{"formula": "MgZn₂Se₃", "sg": "P31m, no. 157", "xc": "mBJ", "hole effective mass (harmonic mean over directions) [m0]": 0.528}
{"formula": "NbV₂N", "sg": "C2/m, no. 12", "xc": "PBEsol+DMFT", "largest persistent d-electron local moment in the paramagnet [μB]": 0.170, "max. instantaneous d moment [μB]": 1.815, "quasi-particle mass in units of the bare band mass": 1.271}